compound & symmetry & system & method & remark & formation energy E$_f$ [eV] \\
\hline
Ge$_7$Si$_5$ & Cm & V$_{Si}$[0] (site 4 of 5), supercell of 36 atoms, under germanium-rich conditions & GGA-PBE & - & 2.62 \\
Al$_2$InSc$_3$N$_6$ & C2 & Sc$_{Al}$[0] (site 2 of 2), pure-element reservoirs, 36-atom supercell & GGA-PBEsol & - & -1.54 \\
AlGa$_2$As$_3$ & Cm & Ga$_{Al}$[0], pure-element reservoirs, 30-atom supercell & GGA-PBE & doubtful & 0.27 \\
MgSnSb2 & R3m & neutral Sn vacancy, 28-atom cell, from the pure elements & r²SCAN+rVV10 & doubtful: it includes the strain energy of another functional's geometry & 1.69 \\
Hf$_5$N$_5$O$_2$ & C2/m & V$_{N}$[0] (site 3 of 3), pure-element reservoirs, 36-atom supercell & r²SCAN & doubtful: it includes the strain energy of another functional's geometry & 4.10 \\
Mo4SeS7 & Cm & neutral Se-on-S antisite (site 2 of 7), 24-atom cell, from the pure elements & PBE+D3(BJ) & - & 0.52 \\
ordered In$_{0.5}$Al$_{0.5}$As$_{0.5}$Sb$_{0.5}$ & R3m & Al$_{In}$[0], pure-element reservoirs, 28-atom supercell & PET-OMat-S+D3(BJ) (machine-learned potential) & - & -0.24 \\
BaSrAl2As2 & Pm & neutral Sr vacancy, 24-atom cell, from the pure elements & PET-MAD-S 1.6 (machine-learned potential) & - & 2.69 \\
Al$_6$GaAs$_7$ & Cm & V$_{As}$[0] (site 6 of 7), pure-element reservoirs, 42-atom supercell & PET-OMat-S (machine-learned potential) & - & 3.73 \\
C54 TiSi2 & Fddd & neutral Ti vacancy, 36-atom cell, Ti-rich & LDA & doubtful: it includes the strain energy of another functional's geometry & 4.17 \\
rock-salt KCl & - & V$_{K}$[0], supercell of 32 atoms, under chlorine-rich conditions & GGA-PBE & doubtful & 1.21 \\
c-In$_2$O$_3$ & - & H$_{i}$[0], supercell of 40 atoms, under indium-rich conditions & GGA-PBE & doubtful: it includes the strain energy of another functional's geometry & 0.48 \\
BiTlS$_2$ & R$\bar{3}$m & V$_{S}$[0], pure-element reservoirs, 28-atom supercell & SCAN & doubtful: it includes the strain energy of another functional's geometry & 1.72 \\
cubic TiSrO$_3$ & Pm$\bar{3}$m & V$_{Ti}$[0], pure-element reservoirs, 40-atom supercell & MACE-MPA-0 (machine-learned potential) & - & 14.62 \\
MoWCSi & P3m1 & V$_{C}$[0], pure-element reservoirs, 36-atom supercell & MACE-MPA-0 (machine-learned potential) & doubtful: it relaxed to a cell whose proportions differ from the given one's by over 8% & 1.18 \\
CuCdAsBr & - & neutral Cu vacancy in a sheet, 36-atom cell, from the pure elements & PET-MAD-S 1.6 (machine-learned potential) & - & 0.86 \\